## BCl<sub>2</sub>* on B-precovered Mo(110), 23.2 B nm⁻², simulation cell of 1.12 nm² in the surface plane
RPBE//rev-vdW-DF2 results
remark: the same calculation in rev-vdW-DF2 missed its lab check on clean surfaces; an adsorbed state may be short-lived
adsorption energy relative to that on the clean surface (positive = destabilized): 0.40 eV

## the gas-phase dissociation [TaF5]2 → TaF5 + TaF5
ωB97M-V//ωB97X-D3(BJ) results
remark: not checked against measurements
ΔE<sub>diss</sub>(0 K): 1.21 eV

## methylated amorphous SiO2 (a model of SiOCH), with 2.8 Si-CH3 and 1.4 OH per nm², p-toluidine adsorbed, 1.45 nm² cell, gas at 10 Pa
transition-state theory on ωB97M-V//r2SCAN+rVV10 results
remark: not checked against measurements; one patch of a glass that a learned potential made; the slab may have a lower form
log10(equilibrium coverage) of the molecularly adsorbed species at 250 °C, as a fraction of sites and with reactions neglected: -4.4

## substitutional Si on the Al site at the Σ5 (210)[001] symmetric tilt grain boundary in L1₂-ordered Al<sub>3</sub>Sc, 1.12 nm² per solute atom
PBEsol results
remark: not checked against measurements
free-surface minus interface segregation energy per solute atom (Rice-Wang, negative = embrittling), with the most stable site on either fracture surface: -0.18 eV